Computed values

A 2D sheet of GeSSe (P3m1) (3-layer stack) was studied in PBE+D3(BJ) (remark: doubtful), where its electron work function equals 5.93 eV.